TASK run on Si on Hf's site near the interface of monoclinic HfO2(001) on amorphous SiO2, 3.9 Å into the monoclinic HfO2 from interface 1, at a site bonded to 7 O (remark: one site in one model; includes a wider rearrangement of the stack; involves a charge at which the stack's own anions bond to each other; the same calculation in HSE06 missed its lab check) finished: effective U for charge state +1 = -0.13 eV
TASK run on V_As defect in the vicinity of the interface between HfO2 and the In-terminated (001) surface of InAs, InAs side of interface 1 (upper cation-terminated (001) face, against HfO2), 8.1 Å deep, coordinated by 4 In (remark: one site in one model; includes a wider rearrangement of the stack; not converged with the cell's size; the same calculation in HSE06 missed its lab check) finished: effective U for charge state -2 = -0.25 eV
HISS run on N on O's site in amorphous In-Zn oxide (In:Zn = 5:1), at an O site originally bonded to In at 2.04 Å, In at 2.07 Å, In at 2.11 Å (remark: a learned potential made the glass; not checked against measurements, and a related check on crystals missed; a single hole may be bound too weakly; one site in one model; includes a lasting rearrangement of the glass) finished: correlation energy U = 0.56 eV
r2SCAN meta-GGA run on interstitial-type O defect near the interface of an orthorhombic Hf0.5Zr0.5O2(100) layer on non-crystalline SiO2, 0.5 Å past interface 2 into the amorphous SiO2, for q = 0 bound to 1 O + 1 Zr, for q = -2 bound to 1 Hf + 1 Si + 1 Zr (remark: one site in one model; the defect moves or rebonds away from this site; the same calculation in HSE06 missed its lab check) finished: effective U for charge state -1 = 0.05 eV
HSE06 hybrid DFT run on near-interface oxygen vacancy in a-ZrO2/a-SiO2, 5.6 Å deep in the a-SiO2 layer measured from interface 2, bonded to 2 Si (remark: one site in one model; includes a wider rearrangement of the stack; not converged with the cell's size; this method missed its lab check) finished: effective U for charge state +1 = -0.91 eV
HSE06 hybrid DFT run on Ga-vacancy defect near the interface of a pseudomorphically strained In0.5Ga0.5As epilayer on InP(001), 8.1 Å from the interface 1 plane, in In0.5Ga0.5As, coordinated to 4 As (remark: one site in one model; the defect moves or rebonds away from this site; not converged with the cell's size; this method missed its lab check) finished: effective U for charge state +2 = -0.70 eV, effective U for charge state +1 = 1.49 eV
HISS run on nitrogen vacancy near the Al2SiO5/GaN(0001) interface, GaN side of interface 2, the N-face (000-1) of GaN facing Al2SiO5, 6.1 Å in, 4 Ga neighbours (remark: one site in one model; the same calculation in HSE06 missed its lab check) finished: effective U for charge state +1 = 2.88 eV, effective U for charge state 0 = -0.37 eV
HSE06 hybrid DFT run on O interstitial near the amorphous Al2O3/bixbyite In2O3(001) interface, 7.5 Å into the bixbyite In2O3 from interface 1, bonded to 1 In + 2 O at charge +2, bonded to 4 In at charge -2 (remark: one site in one model; the defect moves or rebonds away from this site; its depth differs with its charge; this method missed its lab check) finished: effective U for charge state 0 = 1.76 eV, effective U for charge state -1 = -0.91 eV
TASK run on interstitial Si near the interface of SiO2 on Si3N4, 6.6 Å into the amorphous Si3N4 from interface 2, bonded to 4 N at charge +4, bonded to 1 H + 2 N + 1 Si at charge -2 (remark: one site in one model; includes a wider rearrangement of the stack; its rebonding leaves an atom further out short of a bond; the defect moves or rebonds away from this site; not converged with the cell's size; the same calculation in HSE06 missed its lab check) finished: effective U for charge state +3 = -1.11 eV
TASK run on interstitial O near the interface of amorphous Al2O3 on amorphous In3GaZn2O8, 1.4 Å into the amorphous Al2O3 from interface 2, bonded to 1 Al + 2 O at charge +2, bonded to 3 Al + 1 In at charge -2 (remark: one site in one model; the same calculation in HSE06 missed its lab check) finished: effective U for charge state +1 = 0.50 eV, effective U for charge state 0 = 1.52 eV
HISS run on N vacancy near the interface of Si3N4 deposited on the polar faces of Al0.25Ga0.75N, 1.5 Å inside a-Si3N4, from interface 1, the metal face (0001) of Al0.25Ga0.75N against Si3N4, site with 1 Ga + 2 Si neighbours (remark: one site in one model; the defect moves or rebonds away from this site; not converged with the cell's size; the same calculation in HSE06 missed its lab check) finished: effective U for charge state 0 = -0.56 eV
r2SCAN meta-GGA run on interstitial C near the interface of SiO2 on 4H-SiC(1-100), 1.1 Å into the amorphous SiO2 from interface 1, bonded to 1 C + 1 O at charge +2, bonded to 1 O at charge -2 (remark: one site in one model; includes a wider rearrangement of the stack; its rebonding leaves an atom further out short of a bond; the same calculation in HSE06 missed its lab check) finished: effective U for charge state +1 = 1.92 eV, effective U for charge state 0 = 1.18 eV, effective U for charge state -1 = 0.66 eV